Simulation summary

compound  symmetry  method  result
Lu(OH)2Cl  P2_1/m, monoclinic  r2SCAN+rVV10  average net Bader charge per Lu atom 2.25 e; average net Bader charge per O atom -1.33 e; average net Bader charge per H atom 0.59 e; average net Bader charge per Cl atom -0.77 e
yttrium platinum silicide (Y3Pt4Si4)  Immm, orthorhombic  r2SCAN  average net Bader charge per Y atom 1.73 e; average net Bader charge per Pt atom -1.30 e; average net Bader charge per Si atom 0.01 e